compound; space group; system; method; remark; result
β-Si3N4; P63/m; C on N's site next to interstitial O, charge +2, spin 1/2, on the N site with 3 Si at a mean 1.73 Å, about C1 symmetry, nucleus: Si with 4 N at 1.71 to 1.94 Å, 2.79 Å from the atom with the most spin; r2SCAN on HSE06 geometries; the isotropic part lacks core polarization; "isotropic ²⁹Si hyperfine coupling a -62.2 MHz; axial ²⁹Si hyperfine coupling b (A∥ = a + 2b) -4.65 MHz"
polar orthorhombic (Pca21) ZrO2 with Ca on 3.12% of the cation sites and compensating vacancies on 1.56% of the O sites; -; polar-phase (001) in-plane lattice, ε∥ = -3%, this phase in its lowest-energy epitaxial orientation, single quasirandom Zr31CaO63 supercell; r2SCAN+rVV10; -; "volume per cation site 33.51 Å³; mean in-plane stress (positive if tensile) -5.1 GPa"
AlN(10-10), with one NH2 on each top Al and one H on each top N; -; "band of the rock of CH3 bonded to N (mixed with the rock of CH3 bonded to C; the highest in wavenumber of 3 such; 3 modes per cell) at the reacting site after the step N-H* + Hf(NEtMe)4 → N-Hf(NEtMe)3* + HNEtMe, 0.9 nm² cell"; r2SCAN+rVV10; "not checked against measurements; noisy force constants; the product may have lower forms"; infrared intensity (per cell, field normal to the surface) 4.8 km/mol
vacant Ru site in amorphous Ru50Ti50; -; average over sites; DFT-r2SCAN; "not checked against measurements; a learned potential made the glass; sites were chosen for an easy hop of the host's atom"; barrier for a neighbouring Ru atom to hop in 0.72 eV
molybdenum impurity at the (11-24)[1-100] symmetric tilt boundary in hexagonal close-packed ruthenium; -; one segregated atom for every 0.65 nm² of boundary; RPBE; the same calculation in r2SCAN missed its lab check; segregation energy from a substitutional site in bulk Ru (negative if bound) (most stable site) -0.13 eV
amorphous In-Ga-Zn oxide (In:Ga:Zn = 1:4:1); -; "O atom (bonded to 1 In and 2 Ga; 3.60 Å from the defect) at interstitial H (charge -1; as H on metal; nearest metals Zn at 1.6 Å, Ga at 1.8 Å, Ga at 2.7 Å, Ga at 3.4 Å and Ga at 3.4 Å)"; DFT-r2SCAN; "such values missed their lab check; a learned potential made the glass; usually not the lowest form at this charge"; "quadrupole coupling C_Q of ¹⁷O 4.04 MHz; field-gradient asymmetry η 0.51"
ion-pair production in the gas phase (e + CF3CF=CH2 → CH2CFCF2⁺ + F⁻ + e); -; parent molecule: 2,3,3,3-tetrafluoropropene; r2SCAN-D4//ωB97X-D3(BJ); not checked against measurements; thermochemical threshold energy at 0 K 9.62 eV
SiO2 (amorphous, surface OH: 4.1 nm⁻²); -; "band of the bend of OH bonded to Si (mixed with the Si-O stretch of OH bonded to Si; the lower in wavenumber of 2 such; one mode per cell) at the reacting site before the step O-H* + O-SiCl3* → (O)2SiCl2* + HCl (earlier: SiCl4 binds at O-H and loses Cl as HCl), in-plane cell area of 1.5 nm²"; DFT-PBEsol; "not checked against measurements; one small patch, and a learned potential made the glass; rough, from few k-points"; infrared intensity (per cell, summed over both in-plane directions) 48 km/mol
polar orthorhombic (Pca21) ZrO2 with Sb on 12.5% of the cation sites and compensating vacancies on 3.12% of the O sites; -; at zero stress, single quasirandom Zr28Sb4O62 supercell without domain walls, tensor axes: 1 long axis, 3 along P (P = 0 in fluorite); r2SCAN+rVV10; functionals disagree widely; "clamped-ion piezoelectric constant e33 0.63 C/m²; internal-strain part of the piezoelectric constant e33 -3.02 C/m²"
the reaction Al(acac)I2* → AlI2* + acac* on Al/Sc-terminated Al3Sc(111); -; acac: acetylacetonate; harmonic transition-state theory on optB88-vdW//rev-vdW-DF2; the same calculation in rev-vdW-DF2 missed its lab check on barriers; "log10 of the forward rate constant in s⁻¹ (200 °C) 6.0; log10 of the forward rate constant in s⁻¹ (300 °C) 7.4; log10 of the forward rate constant in s⁻¹ (400 °C) 8.3; log10 of the backward rate constant in s⁻¹ (300 °C, per site at unit coverages) 10.3; log10 of the reaction probability per collision from the gas (300 °C) 0.0"
gas-phase reaction SeH(NMe2) → SeH2 + MeN=CH2; -; -; ωB97M(2)//PBE0-D3(BJ); not checked against measurements; reaction enthalpy at 298 K 23.7 kJ/mol
gas-phase reaction Ba(acnac)2 → Ba(acnac) + acnac; -; acnac: 4-methylamino-3-penten-2-onato; a collision-limit estimate on PBE0-D3(BJ); not checked against measurements; "log10 of an upper bound on the high-pressure rate constant in s⁻¹ (200 °C) -24.7; log10 of an upper bound on the high-pressure rate constant in s⁻¹ (300 °C) -16.9; log10 of an upper bound on the high-pressure rate constant in s⁻¹ (400 °C) -11.3"
dissociation of adsorbed HCHO into adsorbed HCO and H on the Co/Si-terminated CoSi(100) surface; -; -; RPBE//rev-vdW-DF2; not checked against measurements; reaction energy (each species adsorbed separately) 0.11 eV
gas-phase reaction PCl2(NH2) → PCl2 + NH2; -; -; ωB97M-V//PBE0-D3(BJ); not checked against measurements; "bond dissociation enthalpy at 298 K 345.0 kJ/mol; Gibbs energy of reaction at 298 K and 1 bar 299 kJ/mol; Gibbs energy of reaction at 500 K and 1 bar 267 kJ/mol; Gibbs energy of reaction at 700 K and 1 bar 236 kJ/mol"
CH4 adsorption complex on clean Co(0001); -; molecularly adsorbed at 1.19 per nm²; rev-vdW-DF2; the same calculation in r2SCAN+rVV10 missed its lab check; adsorption energy (negative if bound) -0.12 eV
amorphous In-Ga-Zn oxide (In:Ga:Zn = 3:1:1); -; "In atom (neighbours O at 2.14, 2.16, 2.18 and 2.22 Å; nearest metal Zn at 2.96 Å; 2.17 Å from the defect) at an O vacancy (charge +1; the missing O was bonded to 4 In; nearest metals In at 2.1 Å, In at 2.2 Å, In at 2.5 Å, In at 2.6 Å and In at 3.6 Å)"; HSE06 on r2SCAN geometries; "a learned potential made the glass; the structure isn't a minimum in HSE06; this form is never the stable one in HSE06"; "net s spin on the atom (in its PAW sphere) 0.058 electrons; net p spin on the atom (in its PAW sphere) 0.036 electrons; net d spin on the atom (in its PAW sphere) 0.009 electrons"
reaction Rh(CH2CHCHCH2)(Cp)* + O* → Rh(cyclo[CCHCHCHCH])(CH2CHCHCH2)* + OH* on Rh(111); -; -; r2SCAN+rVV10//rev-vdW-DF2; "the same calculation in rev-vdW-DF2 missed its lab check; the slab's lower magnetic state isn't used"; activation barrier from the separately adsorbed reactants 1.39 eV
4H-SiC; -; vacant C site (VC), 4H polytype, charge -1, spin 1/2, on the quasi-cubic site of C, about Cs symmetry, nucleus: C with 4 Si at 1.86 to 1.89 Å, 1.88 Å from the atom with the most spin, mean of 2 alike; DD-PBE0 on HSE06 geometries; -; "isotropic ¹³C hyperfine coupling a 5.86 MHz; axial ¹³C hyperfine coupling b (A∥ = a + 2b) 1.76 MHz; net spin on the atom (in its Voronoi cell) 0.016 electrons"
zinc-blende SiGe; -; interstitial S diffusion, an ordered alloy, path: the lowest for long-range travel, charge 0; DFT-HSE06; not checked against measurements; migration barrier 1.64 eV
the reaction HfCl4* → HfCl3* + Cl* on Hf/N-terminated HfN(100); -; -; harmonic transition-state theory on optB88-vdW//rev-vdW-DF2; "the same calculation in rev-vdW-DF2 missed its lab check on barriers; the program warned about an electronic state"; "log10 of the forward rate constant in s⁻¹ (200 °C) 0.6; log10 of the forward rate constant in s⁻¹ (300 °C) 2.8; log10 of the forward rate constant in s⁻¹ (400 °C) 4.4; log10 of the backward rate constant in s⁻¹ (300 °C, per site at unit coverages) 8.5; log10 of the reaction probability per collision from the gas (300 °C) 0.0"
gas-phase reaction AlMe2(OH) → AlMe(OH) + Me; -; -; PBE0-D3(BJ); -; "Al-C distance to the leaving ligand in the reactant 1.953 Å; total Wiberg-Mayer bond order to the leaving ligand 0.80; relaxed force constant of the bond that breaks 229 N/m; Bader charge on the leaving ligand in the reactant -0.76 e; electronic dissociation energy to unrelaxed fragments 383 kJ/mol"
gas-phase dissociative attachment (e + RuI2(CO)2 → CO + RuI2(CO)⁻); -; -; CCSD(T)//ωB97X-D3(BJ); not checked against measurements; thermochemical threshold energy at 0 K -1.60 eV
180° ferroelectric domain wall lying in the (21-30) plane of wurtzite Al0.083Ga0.917N; -; IDB* wall with one kink per 2.5 unit cells, moving by kink propagation, one random alloy configuration with 216 sites; PBEsol on r2SCAN+rVV10 geometries; not checked against measurements; wall energy 358 mJ/m²
ZrO2 (polar orthorhombic, No. 29) doped with Sc and V on 9.38% and 9.38% of the cation sites respectively; -; fully relaxed Zr26Sc3V3O64 supercell, one special quasi-random structure; DFT-r2SCAN; not checked against measurements; "lattice constant a 5.313 Å; lattice constant b 5.036 Å; lattice constant c 5.084 Å"